Calculated properties

Q: What does r2SCAN give for Mn5Pd4Ga3 (P4/mmm)?
A: The volume is 14.4 Å³/atom.

Q: What does r2SCAN give for Tb2MgS4 (Cmc21)?
A: The volume is 21.8 Å³/atom.